Simulation summary

| Compound | Symmetry | Theory | Result |
|---|---|---|---|
| Nb4ZnC3 | P63/mmc | DFT-r2SCAN | Nb 4d orbital occupancy per atom 4.1; barycentre of the filled part of the Nb 4d band referenced to the Fermi energy -3.44 eV; Zn 3d orbital occupancy per atom 9.9; barycentre of the filled part of the Zn 3d band referenced to the Fermi energy -6.62 eV; C 2p orbital occupancy per atom 3.2; barycentre of the filled part of the C 2p band referenced to the Fermi energy -4.36 eV |
| CuScTe2 | No. 113 | r2SCAN+rVV10 | Te 5p orbital occupancy per atom 4.7; Te 5p-band center vs. VBM (occupied states) -3.21 eV |
| KAlMo2O8 | No. 164 | DFT-r2SCAN | O 2p orbital occupancy per atom 4.8; O 2p-band center vs. VBM (occupied states) -2.07 eV |
| Pt(HF2)F4 | C2/m | r2SCAN+rVV10 | Pt 5d orbital occupancy per atom 7.0; Pt 5d-band center vs. VBM (occupied states) -4.38 eV; H 1s orbital occupancy per atom 0.3; H 1s-band center vs. VBM (occupied states) -8.35 eV; F 2p orbital occupancy per atom 5.4; F 2p-band center vs. VBM (occupied states) -3.40 eV |